Computed values

MACE-MPA-0 (machine-learned potential) gives Nb2Co2GaP (I-42d) a lowest ω_opt(Γ) (< 0 if imaginary) of 107.7 cm-1.

PET-OMAD-S (machine-learned potential) gives Lu2Sc3GaN6 (Pm) a lowest ω_opt(Γ) (< 0 if imaginary) of 79.31 cm-1.

PET-OMat-S (machine-learned potential) gives TiNbV2N4 (P4/mmm) a lowest ω_opt(Γ) (< 0 if imaginary) of -113.8 cm-1.

PET-OMat-S (machine-learned potential) predicts that In6NSb5 (Pmmm) has a lowest ω_opt(Γ) (< 0 if imaginary) of -214.3 cm-1.

r²SCAN+D3(BJ) predicts that C6H8N2O2 (P21/c) (at p = 4.5 GPa) has a lowest ω_opt(Γ) (< 0 if imaginary) of 74.41 cm-1.

MACE-MPA-0 (machine-learned potential) gives Ag5Au2 (I4/mmm) a lowest ω_opt(Γ) (< 0 if imaginary) of 37.87 cm-1.

EAM (force field) predicts that MoPd5 (P-62m) has a lowest ω_opt(Γ) (< 0 if imaginary) of 71.55 cm-1.

EAM (force field) gives Co3Cu7 (C2/m) a lowest ω_opt(Γ) (< 0 if imaginary) of 93.15 cm-1.

AM05 gives InLiO2 (P63/mmc) a lowest ω_opt(Γ) (< 0 if imaginary) of -120.5 cm-1.

PBEsol predicts that K2AgCl (Cmcm) has a lowest ω_opt(Γ) (< 0 if imaginary) of 31.86 cm-1.

PBEsol predicts that Ti2CoZn (P4/mmm) has a lowest ω_opt(Γ) (< 0 if imaginary) of 120.9 cm-1.

SevenNet-l3i5 (machine-learned potential) gives Cd3MnTe4 (R3m) a lowest ω_opt(Γ) (< 0 if imaginary) of 23.43 cm-1.